First-principles data

Calculations on N-Nb2O5 (No. 12) with HSE06 yield a theoretical bandgap energy of 3.04 eV. In experiments on Nb2O5 (phase not stated), the band gap is 3.49 eV (approximate).
Calculations on PdPtSn (No. 11) with HSE06 yield a theoretical bandgap energy of 0.00 eV.
Calculations on ordered Rb0.25Li0.75PaO3 (No. 204) with HSE06 yield a theoretical bandgap energy of 5.11 eV.
With r²SCAN, we obtain for Mg4NiSb (No. 71) a theoretical bandgap energy of 0.00 eV.
With HSE06, we obtain for SnSi2O6 (No. 15) a theoretical bandgap energy of 5.26 eV.
With HSE06, we obtain for Hg3GeTe2F6 (No. 164) a theoretical bandgap energy of 3.35 eV.
With HSE06, we obtain for Sn(PO4)F (No. 62) a theoretical bandgap energy of 4.96 eV.
Calculations on NaCaLaF6 (No. 143) with HSE06 yield a theoretical bandgap energy of 9.65 eV.